{"compound": "Mn₃CuAl₄", "space_group": "Pmmm", "system": "under biaxial strain of +2.4% in the (001) plane, other dimensions fixed", "method": "r2SCAN meta-GGA", "magnetic moment per atom [μ_B/atom]": 1.10}
{"compound": "MnPd₃Zn₄", "space_group": "P4/mmm", "method": "DFT (PBEsol)", "magnetic moment per atom [μ_B/atom]": 0.35}
{"compound": "L12 TiCo₃", "system": "-1.5% axial strain in the [111] direction", "method": "PBEsol+SOC", "magnetic moment per atom [μ_B/atom]": 0.13}
{"compound": "UFeGa", "space_group": "P-62m", "system": "+2.4% axial strain in the [0001] direction", "method": "r2SCAN meta-GGA", "remark": "doubtful", "magnetic moment per atom [μ_B/atom]": 0.20}
{"compound": "HfVS₄", "space_group": "P-3m1", "method": "MS-B86bl", "magnetic moment per atom [μ_B/atom]": 0.17}
{"compound": "Ba₂MnZnO₂SeS", "space_group": "P3m1", "system": "same cell size and shape as Sr₂MnZnO₂SeS", "method": "SOGGA", "magnetic moment per atom [μ_B/atom]": 0.62}
{"compound": "CuAl2-type iron distannide", "system": "-0.8% isotropic strain within the (001) plane", "method": "DFT (PBEsol)", "magnetic moment per atom [μ_B/atom]": 0.45}
{"compound": "HfMnGaC", "space_group": "P-6m2", "method": "WC", "magnetic moment per atom [μ_B/atom]": 0.30}
{"compound": "FeSnAl", "space_group": "I4mm", "method": "DFT (PBEsol)", "magnetic moment per atom [μ_B/atom]": 0.33}
{"compound": "TiPdHg2", "space_group": "P4/mmm", "method": "AM05", "remark": "not the ground state", "magnetic moment per atom [μ_B/atom]": 0.35}
{"compound": "Fr₂CuF₅", "space_group": "P4/mmm", "method": "N12-SX", "magnetic moment per atom [μ_B/atom]": 0.25}
{"compound": "Ir3Co4Rh", "space_group": "P4mm", "method": "optB88-vdW", "magnetic moment per atom [μ_B/atom]": 0.77}